Simulation summary

trigonal Bi2Co3CuSnZr3 (P3m1, No. 156) by r²SCAN+rVV10 → calculated band gap 0.4 eV
cubic ordered ZnTe0.125Se0.875 (F-43m, No. 216) by DFT-HSE06 → volume 24 Å³/atom